With r2SCAN, we obtain for SiC in P6_3mc, No. 186 (4H, strained along the (11-20) normal, no Poisson relaxation) an in-plane normal stress component parallel to [0001] at the stress maximum (positive if tensile) of 7.21 GPa, an in-plane normal stress component orthogonal to [0001] at the stress maximum (positive if tensile) of 14.1 GPa, a minimum Si–C distance at maximum stress among atoms that are neighbors in the unstrained crystal of 1.88 Å and a length of the longest original Si–C bond at the stress maximum of 2.23 Å.
Calculations on Ru in P6_3/mmc, No. 194 ((0001) equi-biaxial tensile straining with free Poisson relaxation perpendicular to the plane) with r2SCAN yield an in-plane normal stress component parallel to [2-1-10] at the stress maximum (positive if tensile) of 36.2 GPa, an in-plane normal stress component orthogonal to [2-1-10] at the stress maximum (positive if tensile) of 36.2 GPa, a minimum Ru–Ru distance at maximum stress among atoms that are neighbors in the unstrained crystal of 2.63 Å and a maximum Ru-Ru distance at maximum stress among pairs that are neighbors at zero strain of 3.03 Å.